When Ca_Y–Ge_Y in cubic Y₂O₃ (space group No. 206) (ground-state structure at each charge state q) is calculated with DD-r²SCAN (remark: not checked against measurements), the Ω_rel at q = 0 is -8.0 Å3, the lower bound over defect orientations of the formation energy change per unit tensile biaxial strain in the (001) plane, defect charge 0 is 27 meV/%, the biaxial strain coefficient of the defect formation energy ((001) plane, tensile positive), highest value over all orientations, charge state 0 is 111 meV/%, the dE_f/dε for uniaxial stress ∥ [110] (ε > 0 in tension, q = 0, min. over orientations) is -11 meV/% and the strain sensitivity of the defect formation energy under [110] uniaxial tensile stress, signed maximum over orientations (q = 0) is 46 meV/%. We ran r²SCAN+rVV10//rev-vdW-DF2 on the reaction H2* → 2 H* on Ni/Si-terminated NiSi(010) (axes b < a < c) (remark: the same calculation in rev-vdW-DF2 missed its lab check) and found that its activation barrier relative to the adsorbed reactant is 0.33 eV and its transition-state energy relative to the gas-phase reactant is 0.14 eV.